Compound & Case & Theory & Remark & Singlet–triplet splitting ΔE$_{ST}$ (singlet minus triplet, no ZPE) [eV] \\
\hline
gaseous Ti(NMe2)3⁻ & triplet, anion of: tris(dimethylamido)titanium & ωB97M-V//ωB97X-D3(BJ) & the singlet is spin-contaminated, so the true gap may differ much; a ground state's spin is unsure & 0.08 \\
gaseous IrI(CO) & name: carbonyliodoiridium & r2SCAN-D4//ωB97X-D3(BJ) & a ground state's spin is unsure & 0.03 \\
gaseous MoCpMe2⁻ & triplet, anion of: (cyclopentadienyl)dimethylmolybdenum & r2SCAN-D4//ωB97X-D3(BJ) & the singlet is spin-contaminated, so the true gap may differ much; a ground state's spin is unsure & 0.18 \\
gaseous Sb(CF3) & name: (trifluoromethyl)antimony & PBE0-D3(BJ)//ωB97X-D3(BJ) & the singlet is spin-contaminated, so the true gap is probably about twice this & 0.31 \\
gaseous IrF3Cl⁻ & triplet, anion of: chlorotrifluoroiridium & B2GP-PLYP-D3(BJ)//ωB97X-D3(BJ) & the singlet is spin-contaminated, so the true gap is probably about twice this & 0.40 \\
gaseous Ru(OAc)2 & name: bis(acetato)ruthenium & ωB97M-V//ωB97X-D3(BJ) & the singlet is spin-contaminated, so the true gap is probably about twice this & 0.34 \\
gaseous BH(PH3) & name: hydrido(phosphine)boron & B2GP-PLYP-D3(BJ)//ωB97X-D3(BJ) & - & 0.32 \\
gaseous TaF & name: tantalum monofluoride & PBE0-D3(BJ)//ωB97X-D3(BJ) & the singlet is spin-contaminated, so the true gap is probably about twice this & 0.29 \\
gaseous Ti(OEt)2 & name: diethoxotitanium & PBE0-D3(BJ)//ωB97X-D3(BJ) & the singlet is spin-contaminated, so the true gap is probably about twice this & 0.47 \\
gaseous TiOBr⁻ & triplet, anion of: bromooxotitanium & B2GP-PLYP-D3(BJ)//ωB97X-D3(BJ) & the singlet is spin-contaminated, so the true gap is probably about twice this & 0.17 \\
gaseous TiMeCl & name: chloro(methyl)titanium & ωB97M-V//ωB97X-D3(BJ) & the singlet is spin-contaminated, so the true gap is probably about twice this & 0.35 \\
gaseous FeCpH(CO) & name: carbonyl(cyclopentadienyl)hydridoiron & r2SCAN-D4//ωB97X-D3(BJ) & the singlet is spin-contaminated, so the true gap may differ much & 0.22 \\
gaseous Mo(O)H⁺ & triplet, cation of: hydridooxomolybdenum & PBE0-D3(BJ)//ωB97X-D3(BJ) & the singlet is spin-contaminated, so the true gap may differ much & 0.24 \\
gaseous ZrF(NMe2) & name: (dimethylamido)fluorozirconium & ωB97M-V//ωB97X-D3(BJ) & the singlet is spin-contaminated, so the true gap may differ much; a ground state's spin is unsure & -0.04 \\
gaseous MoEtCl4⁻ & triplet, anion of: tetrachloro(ethyl)molybdenum & r2SCAN-D4//ωB97X-D3(BJ) & the singlet is spin-contaminated, so the true gap is probably about twice this & 0.39 \\
gaseous MoOCl(NH2) & name: amidochlorooxomolybdenum & r2SCAN-D4//ωB97X-D3(BJ) & the singlet is spin-contaminated, so the true gap may differ much; a ground state's spin is unsure & 0.09 \\
gaseous BiBr2⁻ & triplet, anion of: bismuth dibromide & ωB97M-V//ωB97X-D3(BJ) & - & 0.18 \\
gaseous MoClBr3 & name: tribromochloromolybdenum & B2GP-PLYP-D3(BJ)//ωB97X-D3(BJ) & the singlet is spin-contaminated, so the true gap is probably about twice this & 0.34 \\
gaseous Ti(SH)⁺ & triplet, cation of: (sulfanyl)titanium & r2SCAN-D4//ωB97X-D3(BJ) & the singlet is spin-contaminated, so the true gap is probably about twice this & 0.52 \\
gaseous BS⁺ & triplet, cation of: boron monosulfide & r2SCAN-D4//ωB97X-D3(BJ) & the singlet is spin-contaminated, so the true gap is probably about twice this & 0.10 \\
gaseous Ir(PH3)⁻ & triplet, anion of: (phosphine)iridium & PBE0-D3(BJ)//ωB97X-D3(BJ) & the singlet is spin-contaminated, so the true gap is probably about twice this; a ground state's spin is unsure & 0.07 \\
gaseous Se2 & name: diselenium & ωB97M-V//ωB97X-D3(BJ) & the singlet is spin-contaminated, so the true gap is probably about twice this & 0.23 \\
gaseous TaI2⁻ & triplet, anion of: tantalum diiodide & B2GP-PLYP-D3(BJ)//ωB97X-D3(BJ) & the singlet is spin-contaminated, so the true gap is probably about twice this; a ground state's spin is unsure & 0.27 \\
gaseous Ti(NH3) & name: amminetitanium & r2SCAN-D4//ωB97X-D3(BJ) & the singlet is spin-contaminated, so the true gap is probably about twice this & 0.45 \\